DFT results

According to HSE06 hybrid DFT, Mo6SnPb in P4/mmm has a calculated band gap Eg of 0.00 eV.

At the BEEF-vdW level, InScS2 in P2 shows a calculated band gap Eg of 0.00 eV.

According to WC, Hf3 O8 Ti1 in I-42m, tetragonal has a calculated band gap Eg of 3.49 eV.

At the HSE06 hybrid DFT level, hexagonal Fe3Ge shows a calculated band gap Eg of 0.00 eV.

At the GGA-PBEsol level, PuCl3 in P63/mmc (remark: doubtful) shows a calculated band gap Eg of 0.00 eV.

At the r²SCAN0 level, Ag2Al2S2TeSe in P1 (P1 order with 50% unlike pairs) shows a calculated band gap Eg of 1.40 eV.

According to HSE06 hybrid DFT, Ta2VO6 in P42/mnm (-1% biaxial strain in the (100) plane) (remark: not the ground state) has a calculated band gap Eg of 1.38 eV.

According to GGA-PBEsol, Cu1 In12 Nb8 Ni3 in R-3m, rhombohedral has a calculated band gap Eg of 0.00 eV.

At the evGW@r²SCAN level, MgCdZn4O6 in P3 (-1.5% biaxial strain in the (0001) plane) shows a calculated band gap Eg of 3.29 eV.

According to r²SCAN+rVV10, S1 Se2 Sn2 Te1 Zn2 in P3m1, trigonal (remark: doubtful: the gap is so narrow that the bands may be crossed or inverted) has a calculated band gap Eg of 0.05 eV.

According to HSE06 hybrid DFT, Sn1 Ti3 in Pm-3m, cubic (+1.6% biaxial strain in the (001) plane, other dimensions held) has a calculated band gap Eg of 0.00 eV.

At the MS-B86bl level, Co3 Ni1 in I4/mmm, tetragonal (+2% uniaxial strain along [110]) shows a calculated band gap Eg of 0.00 eV.

At the HSE06 hybrid DFT level, LiBa2CuAs2 in P-6m2 shows a calculated band gap Eg of 1.09 eV.

At the r²SCAN+D3(BJ) level, C22H12O4 in P-1, triclinic shows a calculated band gap Eg of 2.12 eV.

According to HSE06 hybrid DFT, BaMn2F6 in P-31m (on the lattice of SrMn2F6) has a calculated band gap Eg of 4.57 eV.

At the r²SCAN+rVV10 level, B2 PdAl in Pm-3m (-0.5% uniaxial strain along [111]) shows a calculated band gap Eg of 0.00 eV.